Simulation summary

monoclinic monocalcium aluminate (No. 11), Pt_Al defect (site 2 of 2), 6.25% Pt; DFT-HSE06 (remark: doubtful); theoretical widest band gap in the vicinity of the Fermi level 2.739 eV
tetragonal Ga4PtIr3 (No. 123), Ge_Ga defect (14-fold site), 1 in 16; DFT-PBEsol; substitutional energy 0.7 eV